According to r²SCAN, Li2PdGa (F-43m) has a net magnetic moment μ of 0.00 μB per atom.
At the r²SCAN level, orthorhombic Cu4GeSn (Cmcm) shows a net magnetic moment μ of 0.00 μB per atom.